Computed values

rev-vdW-DF2 predicts that Re2SSe3 in #8 has a mean distance from the Re site to its 6 nearest neighbours of 2.515 Å.
DFT (PBEsol) predicts that ReWMoO9 in #10 has a mean distance from the Re site to its 6 nearest neighbours of 1.869 Å.